Calculated properties

B hopping along Si¹⁺-Si¹⁺-N(for O) at a Si(110)/SiO2 interface, model A (entry 29: Si-Si 2.38 Å, Si-O-Si 143°) / PET-MAD (a learned potential) / ΔE of the hop: -0.105 eV / hopping barrier: 0.849 eV
B in a void of the film (site 1, with 1 Co and 3 Si as neighbours) at a contact of amorphous Co0.50Si0.50 on Si, sample 1 / HSE06 + spin-orbit coupling / segregation energy E<sub>seg</sub> from the bulk: -1.12 eV / electron barrier height shift: 0.00886 eV
Ir Σ11(113) GB + 2 H_i (sites 1, 2) + O_Ir (loose site) + Si_Ir (tight site) in a ×2 cell / r²SCAN / GB segregation energy E<sub>seg</sub> per defect: -0.636 eV / interfacial energy of the grain boundary: -1.06 J m-2 / GB expansion e<sub>GB</sub>: 1.53 Å
Ge(Si3+ site)-O-Si4+ migration pathway of arsenic in Si(111)/SiO<sub>2</sub> interface structure A (strain -8.0%, across #25, Si-O-Si = 142 deg) / PET-MAD (a learned potential) / formation energy (reference: atom in c-Si): 2.81 eV / ΔE of the hop: 1.33 eV
gallium dopant replacing silicon at site 2 of atomic plane 4 (coordinated by 4 Si) at the interface between silicon and amorphous Co<sub>0.50</sub>Si<sub>0.50</sub>, sample 2 / a tunnelling model on HSE06 + spin-orbit coupling / log10 of the specific contact resistivity in Ω·cm²: -9.40
Pd hopping along Si⁴⁺-O-Si⁴⁺ in amorphous SiO2, model D (across 6: Si-O-Si 116°) / PET-MAD (a learned potential) / formation energy (reference: atom in c-Si): 1.82 eV / hopping barrier: 0.551 eV
phosphorus dopant replacing silicon at site 1 of plane 1, next to 3 Ti, 2 Ge and 1 Si atoms, at the interface between Si<sub>0.5</sub>Ge<sub>0.5</sub> and amorphous Ti<sub>0.62</sub>(Si,Ge)0.38 (sample 3) / PET-MAD (a learned potential, unrelaxed) / segregation energy E<sub>seg</sub> from the bulk: -0.838 eV
indium dopant replacing silicon at site 2 of atomic plane 3 (coordinated by 4 Si) at the interface between silicon and amorphous Ti<sub>0.50</sub>Si<sub>0.50</sub>, sample 10 / r2SCAN (VASP, relaxed, spin orbit: False) / segregation energy E<sub>seg</sub> from the bulk: -1.09 eV / electron barrier height shift: 0.351 eV / volume change on adding the dopant: 3.12 Å3
oxygen on a monolayer of Ru on Pt(111), after 300 L of O2 at 450 K / r2SCAN (VASP, hop ceiling: 10) / differential adsorption energy of atomic oxygen at the coverage reached: -2.17 eV / average E<sub>ads</sub> of O: -2.76 eV
oxygen diffusion along O–Si⁴⁺–O around site 1 in model A of the Si(001)/SiO<sub>2</sub> interface (Si–O–Si bond angles of 118° and 132°) / PET-MAD (a learned potential) / ΔE of the hop: -0.394 eV / hopping barrier: 0.374 eV
O/Pt(111) at -3% strain / r2SCAN (our DFT code, free layers: 2, k points: 12, layers: 4) / O adsorption energy at 1/4 ML coverage: -0.906 eV / differential O adsorption energy from 1/4 to 1/2 ML: -0.618 eV / incremental adsorption energy of O from 1/2 to 1 ML coverage: 1.43 eV / Φ(1/4 ML) − Φ(clean): 0.08 eV / O–surface stretching frequency at 1/4 ML: 496 cm^-1
a Σ13(510) grain boundary in W with P in hole 1 and Si for its roomy atom / LDA (CP2K, on a learned potential's structure) / specific grain boundary resistance: 1.407 fΩ m²
arsenic dopant replacing silicon at site 1 of atomic plane 5 (coordinated by 4 Si) at the interface between silicon and amorphous Mo<sub>0.33</sub>Si<sub>0.67</sub>, sample 1 / PET-MAD (a learned potential, unrelaxed) / segregation energy E<sub>seg</sub> from the bulk: 0.0324 eV
H<sub>2</sub>FSi–OSiH<sub>3</sub> species / MP2 (PySCF) / homolytic Si–O bond cleavage energy: 6.275 eV / E(products) − E(reactants) for reaction with one F atom: -0.759 eV
P hopping along Ge(for Si²⁺)-O-Si³⁺ at a Si(001)/SiO2 interface, model B (across 19: Si-O-Si 148°) at -1.2% strain / HSE06 (VASP, on relaxed structures) / formation energy (reference: atom in c-Si): 4.65 eV / ΔE of the hop: -2.59 eV
oxygen on -0.5%-strained Al_ML/Zn/Pt(111) / PET-MAD (a learned potential) / O adsorption energy at 1/4 ML coverage: -5.33 eV / differential O adsorption energy from 1/4 to 1/2 ML: -5.66 eV / incremental adsorption energy of O from 1/2 to 1 ML coverage: -6.04 eV / O–surface stretching frequency at 1/4 ML: 422 cm^-1
O adlayer on a monolayer Os film on W(110) under an imposed strain of -2% / PET-MAD (a learned potential) / O adsorption energy at 1/4 ML coverage: -3.76 eV / differential O adsorption energy from 1/4 to 1/2 ML: -3.12 eV / incremental adsorption energy of O from 1/2 to 1 ML coverage: -2.66 eV / O–surface stretching frequency at 1/4 ML: 487 cm^-1
2-fold supercell of a Σ19(331) grain boundary in copper with interstitial oxygen at site 1 and sulfur replacing the host atom at the compressed site / PET-MAD (a learned potential) / GB segregation energy E<sub>seg</sub> per defect: -0.648 eV / GB expansion e<sub>GB</sub>: 1.04 Å
C moving between two O atoms bonded to the same Si⁴⁺ at the Si(001)/SiO<sub>2</sub> interface (model A, around site 19, with Si–O–Si angles of 144° and 155°) / HSE06 / formation energy (reference: atom in c-Si): 3.47 eV / ΔE of the hop: 1.10 eV
elementary diffusion step of germanium along O–Si(IV)–O at the SiO<sub>2</sub>/Si(110) interface with -0.1% applied strain (model A, around site 21, Si–O–Si bridge angles 141° and 117°) / PET-MAD (a learned potential) / formation energy (reference: atom in c-Si): 4.69 eV / hopping barrier: 0.207 eV
oxygen on +10%-strained Al_ML/Ag/Pt(111) / r2SCAN (our DFT code, free layers: 2, k points: 12, layers: 4, spin orbit: False) / O adsorption energy at 1/4 ML coverage: -4.48 eV / differential O adsorption energy from 1/4 to 1/2 ML: -4.89 eV
Co Σ5(310) GB with a vacancy at its small-volume site / PET-MAD (a learned potential) / GB segregation energy E<sub>seg</sub> per defect: -1.49 eV / interfacial energy of the grain boundary: 1.76 J m-2 / GB expansion e<sub>GB</sub>: 0.0725 Å
a Σ13(510) grain boundary in Mo with its tight atom taken out / r²SCAN / GB segregation energy E<sub>seg</sub> per defect: -2.94 eV / interfacial energy of the grain boundary: 2.01 J m-2 / GB expansion e<sub>GB</sub>: 0.218 Å / specific grain boundary resistance: 0.5854 fΩ m²
a Σ9(114) grain boundary in Cu with C in hole 1 / PET-MAD (a learned potential) / GB segregation energy E<sub>seg</sub> per defect: -0.104 eV / interfacial energy of the grain boundary: 0.624 J m-2 / GB expansion e<sub>GB</sub>: 0.440 Å